DFT (PBEsol) run on MoSi2 (I4/mmm), substitutional copper on the molybdenum site (Cu_Mo) (remark: not checked against measurements) finished: formation energy relative to the most stable Cu site in the extreme Mo-rich limit, where a native defect has zero formation energy = 5.47 eV, formation energy relative to the most stable Cu site in the extreme Si-rich limit, where a native defect has zero formation energy = 0.00 eV, formation energy above that of the most favorable Cu site, for chemical potentials at the middle of their allowed range = 1.15 eV
r2SCAN meta-GGA run on NiAl (Pm-3m), substitutional copper on the nickel site (Cu_Ni) (remark: not checked against measurements) finished: formation energy relative to the most stable Cu site in the extreme Ni-rich limit, where a native defect has zero formation energy = 0.79 eV, formation energy relative to the most stable Cu site in the extreme Al-rich limit, where a native defect has zero formation energy = 0.00 eV, formation energy above that of the most favorable Cu site, for chemical potentials at the middle of their allowed range = 0.00 eV